Computed values

delafossite CuNbN₂, electrons; r2SCAN+SOC (remark: The undoped crystal's own electrons and holes change the coefficient by 10 μV/K or more up to 10¹⁸ per cm³ at 600 K and up to 10¹⁹ at 900 K, and the second set's often at heavier doping and lower temperature too. Those values hang on the gap, and on giving electrons and holes the same relaxation time. r2SCAN usually makes a gap too narrow. HSE06 gives these bands a gap of 1.12 eV); thermopower at room temperature for a doping level of 1e+18 cm⁻³ -482 μV/K; thermopower at room temperature for a doping level of 1e+19 cm⁻³ -287 μV/K; thermopower at room temperature for a doping level of 1e+20 cm⁻³ -123 μV/K; thermopower at room temperature for a doping level of 1e+21 cm⁻³ -49 μV/K
CaAl₂Si₂O₈ (P-3c1, No. 165), temperature: 600 K; r²SCAN; median mean free path of heat-carrying phonons 11 nm; κ-weighted median phonon speed 3.5 km s⁻¹; median relaxation time of heat-carrying phonons 3.4 ps
Ca2ZnSnO5 (Cmc21), at 300 K; r²SCAN; median mean free path of heat-carrying phonons 11 nm; κ-weighted median phonon speed 2.7 km s⁻¹; median relaxation time of heat-carrying phonons 3.7 ps
AgCuS (Cmcm, No. 63); r2SCAN+SOC (remark: The undoped crystal's own electrons and holes change the coefficient by 10 μV/K or more up to 10¹⁹ per cm³ at 600 K and up to 10²⁰ at 900 K, and the second set's often at heavier doping and lower temperature too. Those values, of which some even have their sign reversed, hang on the gap, and on giving electrons and holes the same relaxation time. r2SCAN usually makes a gap too narrow. HSE06 gives these bands a gap of 1.03 eV); Seebeck tensor component S_cc at room temperature without doping -634 μV/K; Seebeck tensor component S_cc at 600 K without doping -446 μV/K; Seebeck tensor component S_cc at 900 K without doping -379 μV/K